DFT results

According to B3LYP-D4/C-PCM, transition state 1 of the Si(NHSiH$_{3}$)$_{2}$(NH$_{2}$)-NHSiH$_{3}$ + HF$_{2}$⁻ reaction in water (Si-N cleavage, silicon nitride cluster model) (3 further explicit waters, etchant at 1 mol/L, associative path; at this point: Si-F forms) has a silicon–nitrogen separation along the bond to the leaving group of 1.707 Å, an abs(ν$_{imag}$) of 92 1/cm, a Si···F distance for the bond being formed of 2.389 Å and an angle between the incoming and leaving groups at the reaction center of 77 °.
According to B3LYP-D4/C-PCM, the third transition state in the aqueous cleavage of the Si-N bond of Si(NH2)3-N(SiH3)2 (a cluster model of silicon nitride) by H3PO4 with H3O⁺ (3 further explicit waters, etchant at 1 mol/L, its parts already together, associative path; at this point: Si-O forms) has a silicon–nitrogen separation along the bond to the leaving group of 1.718 Å, an abs(ν$_{imag}$) of 93 1/cm, a Si···O distance for the bond being formed of 2.998 Å and an angle between the incoming and leaving groups at the reaction center of 173 °.
At the B3LYP-D4/C-PCM level, the third intermediate in the aqueous cleavage of the Si-N bond of SiH2(NH2)-NHSiH3 (a cluster model of hydrogen-rich nitride or polysilazane) by acid hydrolysis with H3O⁺ (3 further explicit waters, etchant at 1 mol/L, associative path; at this point: adduct) shows a silicon–nitrogen separation along the bond to the leaving group of 2.015 Å, a d(Si–O) of the new bond of 1.656 Å and an angle between the newly formed bond and the leaving-group bond of 87 °.
According to B3LYP-D4/C-PCM, the fourth transition state in the aqueous cleavage of the Si-N bond of Si(NHSiH3)2(NH2)-NH2 (a cluster model of silicon nitride) by acid hydrolysis with H3O⁺ (3 further explicit waters, etchant at 1 mol/L, associative path; at this point: Si-N breaks) has a silicon–nitrogen separation along the bond to the leaving group of 2.664 Å and an abs(ν$_{imag}$) of 87 1/cm.
According to B3LYP-D4/C-PCM, the second transition state in the aqueous cleavage of the Si-N bond of Si(NH2)3-NHSiH3 (a cluster model of silicon nitride) by acid hydrolysis with H3O⁺ (3 further explicit waters, etchant at 1 mol/L, associative path; at this point: 3 H transfers) has a silicon–nitrogen separation along the bond to the leaving group of 1.739 Å and an abs(ν$_{imag}$) of 192 1/cm.
According to B3LYP-D4/C-PCM, the third transition state in the aqueous cleavage of the Si-N bond of Si(NH2)2(OH)-NHSiH3 (a cluster model of silicon nitride) by HF with acetic acid (3 further explicit waters, etchant at 1 mol/L, its parts already together, associative path; at this point: Si-O forms) has a silicon–nitrogen separation along the bond to the leaving group of 1.738 Å, an abs(ν$_{imag}$) of 73 1/cm, a Si···O distance for the bond being formed of 2.398 Å and an angle between the incoming and leaving groups at the reaction center of 174 °.
At the B3LYP-D4/C-PCM level, the third TS of the aqueous Si(CH$_{3}$)(NH$_{2}$)$_{2}$-NHSiH$_{3}$ + H$_{3}$PO$_{4}$ reaction (Si-N bond-breaking pathway, cluster model of SiCN) (3 further explicit waters, etchant at 1 mol/L, associative path; at this point: 2 H transfers) shows a silicon–nitrogen separation along the bond to the leaving group of 1.823 Å and an abs(ν$_{imag}$) of 951 1/cm.
According to B3LYP-D4/C-PCM, the fifth intermediate in the aqueous cleavage of the Si-N bond of Si(NH2)2F-NHSiH3 (a cluster model of silicon nitride) by NH2OH (by its O) (3 further explicit waters, etchant at 1 mol/L, associative path; at this point: adduct) has a silicon–nitrogen separation along the bond to the leaving group of 1.787 Å.
According to B3LYP-D4/C-PCM, the fourth intermediate in the aqueous cleavage of the Si-N bond of Si(NH2)3-N(SiH3)2 (a cluster model of silicon nitride) by H2SO4 (3 further explicit waters, etchant at 1 mol/L, its parts already together, associative path; at this point: adduct) has a silicon–nitrogen separation along the bond to the leaving group of 1.807 Å.
According to B3LYP-D4/C-PCM, INT2 for aqueous H$_{3}$PO$_{4}$-assisted Si–N hydrolysis of the Si3N4 model cluster Si(NH$_{2}$)F$_{2}$-NH$_{2}$ (3 further explicit waters, etchant at 1 mol/L, associative path; at this point: adduct) has a silicon–nitrogen separation along the bond to the leaving group of 1.897 Å, a d(Si–O) of the new bond of 1.636 Å and an angle between the newly formed bond and the leaving-group bond of 93 °.
According to B3LYP-D4/C-PCM, the fourth transition state in the aqueous cleavage of the Si-N bond of SiF3-NHSiH3 (a cluster model of silicon nitride) by HF2⁻ (3 further explicit waters, etchant at 1 mol/L, associative path; at this point: Si-N breaks and H transfer) has a silicon–nitrogen separation along the bond to the leaving group of 3.197 Å and an abs(ν$_{imag}$) of 65 1/cm.
According to B3LYP-D4/C-PCM, the second transition state in the aqueous cleavage of the Si-N bond of SiH-NH at a corner of the cage Si4(NH)6, whose other corners bear H (a cluster model of silicon nitride) by water (helped by H3PO4) (3 further explicit waters, etchant at 1 mol/L, associative path; at this point: Si-N breaks and H transfer) has a silicon–nitrogen separation along the bond to the leaving group of 2.139 Å and an abs(ν$_{imag}$) of 536 1/cm.
According to B3LYP-D4/C-PCM, the second intermediate formed during Si–N scission of the Si3N4 model cluster Si(NHSiH$_{3}$)(NH$_{2}$)$_{2}$-NH$_{2}$ by OH⁻ in water (3 further explicit waters, etchant at 1 mol/L, associative path; at this point: adduct) has a silicon–nitrogen separation along the bond to the leaving group of 2.048 Å, a d(Si–O) of the new bond of 1.762 Å and an angle between the newly formed bond and the leaving-group bond of 179 °.
According to B3LYP-D4/C-PCM, the first transition state in the aqueous cleavage of the Si-N bond of Si(NH2)3-NHBH2 (a cluster model of SiBN) by H3PO4 (3 further explicit waters, etchant at 1 mol/L, associative path; at this point: Si-O forms and H transfer) has a silicon–nitrogen separation along the bond to the leaving group of 1.728 Å, an abs(ν$_{imag}$) of 93 1/cm, a Si···O distance for the bond being formed of 2.503 Å and an angle between the incoming and leaving groups at the reaction center of 78 °.
According to B3LYP-D4/C-PCM, the first intermediate on the Si–N cleavage pathway for OH⁻ attack on the SiN_x model cluster Si(NH$_{2}$)$_{3}$-NHSiH$_{3}$ in water (3 further explicit waters, etchant at 1 mol/L, associative path; at this point: adduct) has a silicon–nitrogen separation along the bond to the leaving group of 1.773 Å, a d(Si–O) of the new bond of 1.822 Å and an angle between the newly formed bond and the leaving-group bond of 90 °.
At the B3LYP-D4/C-PCM level, the second intermediate in the aqueous cleavage of the Si-N bond of SiH(NH2)2-NHSiH3 (a cluster model of hydrogen-rich nitride or polysilazane) by water (3 further explicit waters, in pure water, associative path; at this point: adduct) shows a silicon–nitrogen separation along the bond to the leaving group of 2.003 Å, a d(Si–O) of the new bond of 1.645 Å and an angle between the newly formed bond and the leaving-group bond of 95 °.
At the B3LYP-D4/C-PCM level, the second intermediate in the aqueous cleavage of the Si-N bond of Si(NHSiH3)F2-NHSiH3 (a cluster model of silicon nitride) by water (helped by H3PO4) (3 further explicit waters, etchant at 1 mol/L, associative path; at this point: adduct) shows a silicon–nitrogen separation along the bond to the leaving group of 1.709 Å, a d(Si–O) of the new bond of 1.688 Å and an angle between the newly formed bond and the leaving-group bond of 123 °.
At the B3LYP-D4/C-PCM level, the third transition state of H$_{2}$PO$_{4}$⁻ attack on the silicon nitride model cluster SiF$_{3}$-N(SiH$_{3}$)$_{2}$ in aqueous solution (Si–N cleavage pathway) (3 further explicit waters, etchant at 1 mol/L, associative path; at this point: Si-O forms) shows a silicon–nitrogen separation along the bond to the leaving group of 1.752 Å, an abs(ν$_{imag}$) of 83 1/cm, a Si···O distance for the bond being formed of 2.891 Å and an angle between the incoming and leaving groups at the reaction center of 79 °.
At the B3LYP-D4/C-PCM level, the second transition structure along the aqueous pathway for H$_{3}$PO$_{4}$-facilitated Si–N scission by water in SiCN modeled as a Si(NH$_{2}$)$_{3}$-N(CH$_{3}$)SiH$_{3}$ cluster (3 further explicit waters, etchant at 1 mol/L, associative path; at this point: 2 H transfers) shows a silicon–nitrogen separation along the bond to the leaving group of 1.762 Å and an abs(ν$_{imag}$) of 636 1/cm.
According to B3LYP-D4/C-PCM, the fourth intermediate in the aqueous cleavage of the Si-N bond of Si(NH2)2F-NHSiH3 (a cluster model of silicon nitride) by F⁻ (2 further explicit waters, etchant at 1 mol/L, associative path; at this point: adduct) has a silicon–nitrogen separation along the bond to the leaving group of 2.043 Å, a d(Si–O) of the new bond of 1.748 Å and an angle between the newly formed bond and the leaving-group bond of 171 °.
At the ωB97X-D3(BJ) level, the reactant complex of the gas-phase reaction Si(CH3)3(NHSi(CH3)3) + Si(NH2)(OSiH3)3 → Si(CH3)3(NHSi(OSiH3)3) + Si(CH3)3(NH2) (singlet; second reactant: a molecular model of an amino group on oxide; surface modeled: silicon oxynitride) shows a Si–N separation for the bond that undergoes scission in the reaction of 1.74 Å, a Si-N Mayer bond order (bond broken by the reaction) of 1.03, a H–N separation for the bond that undergoes scission in the reaction of 1.01 Å, a H-N Mayer bond order (bond broken by the reaction) of 0.90, a separation of the silicon and nitrogen atoms between which the reaction forms a bond of 3.86 Å and a Si–N Mayer BO (bond made in the reaction) of 0.00.
At the B3LYP-D4/C-PCM level, the first intermediate on the Si–N cleavage pathway for HF$_{2}$⁻ attack on the SiN_x model cluster Si(NHSiH$_{3}$)F$_{2}$-NHSiH$_{3}$ in water (3 further explicit waters, etchant at 1 mol/L, associative path; at this point: adduct) shows a silicon–nitrogen separation along the bond to the leaving group of 1.750 Å.
At the B3LYP-D4/C-PCM level, the third transition state in the aqueous cleavage of the Si-N bond of SiF3-N(SiH3)2 (a cluster model of silicon nitride) by H3PO4 with H3O⁺ (3 further explicit waters, etchant at 1 mol/L, its parts already together, associative path; at this point: Si-N breaks) shows a silicon–nitrogen separation along the bond to the leaving group of 2.645 Å and an abs(ν$_{imag}$) of 73 1/cm.
At the B3LYP-D4/C-PCM level, the first transition state in the aqueous cleavage of the Si-N bond of Si(OH)2-NH in the ring Si(OH)2NH(SiH2NH)3 (a cluster model of silicon nitride) by OH⁻ (3 further explicit waters, etchant at 1 mol/L, associative path; at this point: Si-O forms and H transfer) shows a silicon–nitrogen separation along the bond to the leaving group of 1.725 Å, an abs(ν$_{imag}$) of 156 1/cm, a Si···O distance for the bond being formed of 2.474 Å and an angle between the incoming and leaving groups at the reaction center of 79 °.